DFT results

According to r2SCAN-L, a neutral La-site vacancy (V_La) in La2RuZn3 (R-3m, no. 166) (simulation box of 24 atoms) has a density of states within about 0.4 eV of the Fermi level of 0.652 states/eV per atom.

According to HISS, a neutral Pt-on-Ni antisite (Pt_Ni) in Pt3NiCuAl3 (R3, no. 146) (simulation box of 32 atoms) has a density of states within about 0.4 eV of the Fermi level of 0.316 states/eV per atom.